Calculated properties

We ran PBEsol on orthorhombic Nb3Cr (#71) and found that its near-Fermi-level density of states (DOS, window half-width ≈ 0.2 eV) is 1.081 states/eV per atom, its average band velocity magnitude at EF is 4.170 10⁵ m/s, its modulus of rigidity (Hill average) is 23.17 GPa, its VRH-averaged elastic modulus E is 66.88 GPa, its energy relative to the C2/m phase is 0.21 meV per atom and its Poisson's ratio (Hill) is 0.443.

When Nb3Ir3Ge2Si (P-62m) is calculated with optB88-vdW (remark: doubtful: the average over energy may be far from the value at the Fermi level itself, and can even change the other way), the near-Fermi-level density of states (DOS, window half-width ≈ 0.2 eV) is 0.944 states/eV per atom.